crystal & symmetry & case & method & remark & E_vac − E_CBM [eV] \\
\hline
monoclinic GeSiO₄(001) surface & P2₁/c, No. 14 & film 4.7 angstroms in thickness & HSEsol & - & 3.50 \\
Ga₈Se₅Te₂S & - & free-standing 2D crystal & r2SCAN & - & 3.68 \\
InGaSe2 & R3m & sheet, 1 layer & r2SCAN & doubtful & 4.33 \\
α-CaH₂(010) surface & - & film 7.1 angstroms in thickness & r2SCAN & - & 1.09 \\
ZrSn₂Se₆ & - & free-standing 2D crystal & HSE03 & - & 5.52 \\
Ga₂AlP₂Sb & - & (112̄0) slab, ~8 Å thick, indexed on the ordered crystal's axes & PBE & - & 3.95 \\
BiSb₃Se₄Te₂ & - & free-standing 2D crystal & PBEsol & - & 4.73 \\
orthorhombic WMoSe₄ & Pmmn, No. 59 & free-standing 2D crystal, 1L & PBEsol & - & 3.67 \\